{"formula": "RbNaV2O6", "sg": "C2/c, #15", "xc": "r2SCAN", "EFG Vzz (Rb) [×10²¹ V/m²]": -3.49, "Rb-site field-gradient asymmetry parameter": 0.41, "magnitude of e²qQ/h at the Rb site [MHz]": 11.3, "highest NQR transition frequency for Rb [MHz]": 5.79, "EFG Vzz (Na) [×10²¹ V/m²]": 0.53, "Na-site field-gradient asymmetry parameter": 0.93}
{"formula": "SrUNbO6", "sg": "P-31c, #163", "xc": "r2SCAN+U", "energy offset ΔE to the next same-spin valence band [eV]": 0.00, "energy distance to the opposite-spin VBM [eV]": 1.37}